DFT results

Within r²SCAN+rVV10, ordered BiSe0.5S2.5(130) surface (Cmcm, No. 63) (remark: perhaps lowered by a distortion) is found to have a surface energy of 0.20 J/m².

B4 Ca2 Co1 Ru3(001) surface (P-4m2, No. 115) (treated as non-magnetic) was studied in r2SCAN, where its surface energy equals 1.16 J/m².

Within r²SCAN+rVV10, Cd1 O6 Sb2(0001) surface (P-31m, No. 162) is found to have a surface energy of 0.92 J/m².

Within r2SCAN, MnP-type vanadium monoarsenide(210) surface (Pnma, No. 62) is found to have a surface energy of 1.46 J/m².

Within r2SCAN, the (100) surface of OsAl (Pm-3m) is found to have a surface energy of 2.92 J/m².

Within r2SCAN, Hf3 Sb3 Ti2(11-20) surface (P63/mcm, No. 193) is found to have a surface energy of 1.29 J/m².

Within r2SCAN, Cs1 O2 Tl1(11-21) surface (P63/mmc, No. 194) is found to have a surface energy of 0.28 J/m².

Within r2SCAN, Mg3 Nb6 O11(01-11) surface (P-3m1, No. 164) (remark: may be polar) is found to have a surface energy of 1.67 J/m².

Within r2SCAN, Au8 Cu4 Sr1(101) surface (I4/mmm, No. 139) is found to have a surface energy of 1.07 J/m².

Within r²SCAN+rVV10, Bi1 In3 Te4(001) surface (I4/mmm, No. 139) is found to have a surface energy of 0.36 J/m².

The (011) surface of Bi4Cu3V2O14 (P-1) was studied in r²SCAN+U, where its surface energy equals 0.65 J/m².

Within r²SCAN+D4, the (10-1) facet of tantalum triselenide (TaSe3) (P21/m, No. 11) is found to have a surface energy of 0.16 J/m².

Within r2SCAN, Ge3 V5(110) surface (I4/mcm, No. 140) is found to have a surface energy of 2.00 J/m².

Within r2SCAN, the (101) surface of KSbTeO6 (Imma) is found to have a surface energy of 1.05 J/m².

As1 Nb1 Ni1(210) surface (Pnma, No. 62) (treated as non-magnetic) was studied in r2SCAN, where its surface energy equals 1.49 J/m².

Within r2SCAN, Ag3 Mg4 Tl1(110) surface (P4/mmm, No. 123) is found to have a surface energy of 0.78 J/m².